Calculated properties

Compound; Symmetry; Case; Method; Remark; ΔEf [eV]
LaAg8Zn4; C2/m; neutral silver self-interstitial, 26-site supercell, all Δμ = 0 relative to the elemental phases; r2SCAN; -; 1.90
Sr2Au2Al; C2/m; neutral strontium vacancy (8-fold site), 30-site supercell, all Δμ = 0 relative to the elemental phases; SevenNet-0 (machine-learned potential); -; 1.45
Mg2WRh3; P4/mmm; neutral tungsten on the magnesium site, 24-site supercell, all Δμ = 0 relative to the elemental phases; optB86b-vdW; doubtful: it includes the strain energy of another functional's geometry; 0.45
ordered Cd0.375Hg0.25Zn0.375S; P3m1; neutral sulfur vacancy (site 3 of 8), 48-site supercell, all Δμ = 0 relative to the elemental phases; BEEF-vdW; doubtful: it includes the strain energy of another functional's geometry; 0.14
Zr3S4Te2; P3m1; neutral zirconium vacancy (site 3 of 3), 36-site supercell, all Δμ = 0 relative to the elemental phases; r2SCAN+D3(BJ); doubtful: the cell, or its vacuum, may be too small for this result; 5.28
Ba4Ag3Ga; Pmm2; neutral barium vacancy (next to 3 Ag and 4 Ga), 32-site supercell, all Δμ = 0 relative to the elemental phases; r2SCAN; -; 1.79
AgCu5P; P4/mmm; neutral copper on the phosphorus site, 28-site supercell, all Δμ = 0 relative to the elemental phases; PBEsol; -; 1.54
Nb2CP MAX phase; -; neutral niobium vacancy, 32-site supercell, all Δμ = 0 relative to the elemental phases; rSCAN; doubtful: it includes the strain energy of another functional's geometry; 3.86
CaY3Pt8; P3m1; neutral yttrium vacancy (next to 12 Pt and 4 Y), 36-site supercell, all Δμ = 0 relative to the elemental phases; HSE06; doubtful: it includes the strain energy of another functional's geometry; 2.47
La2Pd4Ge3As; P4mm; neutral arsenic on the germanium site (site 3 of 3), 30-site supercell, all Δμ = 0 relative to the elemental phases; optB88-vdW; doubtful: it includes the strain energy of another functional's geometry; -0.10
Pd9AuSn2; P4/mmm; neutral Au-on-Sn antisite, 24-atom cell, from the pure elements; PBEsol; -; 1.75
ordered Hf0.5Zr0.5Ge; R-3m; neutral zirconium vacancy, 28-site supercell, all Δμ = 0 relative to the elemental phases; PBEsol; -; 4.30